DFT results

Within HSE06 on r2SCAN+rVV10 geometries, t-Hf₀.₅Zr₀.₅O₂:Tm (P42/nmc) with 6.25% Tm on the cation sublattice and 1.56% charge-compensating V_O on the O sublattice (zero external stress, random alloy modelled by one Hf₁₅Zr₁₅Tm₂O₆₃ SQS) (remark: not checked against measurements; 4f levels left out) is found to have a highest occupied energy level vs. that of the polar Pca2_1 polymorph, aligned on the anions of -0.10 eV and a ΔE_C relative to the polar Pca21 phase (aligned at the anions) of 0.79 eV. HfO₂ with the monoclinic P21/c structure and dual cation substitution by Ba (3.12%) and W (3.12%) (zero external stress, random alloy modelled by one Hf₃₀BaWO₆₄ SQS) was studied in HSE06 on r2SCAN+rVV10 geometries (remark: not checked against measurements), where its highest occupied energy level vs. that of the polar Pca2_1 polymorph, aligned on the anions equals 0.06 eV and its ΔE_C relative to the polar Pca21 phase (aligned at the anions) equals -0.15 eV. HfO₂ + 12.5 at.% Eu (cation basis), orthorhombic Pbca, antipolar, with 3.12% of O sites empty to balance the dopant charge (zero external stress, random alloy modelled by one Hf₂₈Eu₄O₆₂ SQS) was studied in HSE06 on r2SCAN+rVV10 geometries (remark: not checked against measurements; 4f levels left out), where its highest occupied energy level vs. that of the polar Pca2_1 polymorph, aligned on the anions equals -0.05 eV and its ΔE_C relative to the polar Pca21 phase (aligned at the anions) equals -0.03 eV. Al/H co-doped o-HfO₂ (nonpolar Pbcn, Al on 3.12% of cation sites, H on 1.56% of anion sites) (zero external stress, random alloy modelled by one Hf₃₁AlO₆₃H SQS) was studied in HSE06 on r2SCAN+rVV10 geometries (remark: not checked against measurements), where its highest occupied energy level vs. that of the polar Pca2_1 polymorph, aligned on the anions equals -0.18 eV and its ΔE_C relative to the polar Pca21 phase (aligned at the anions) equals 0.18 eV.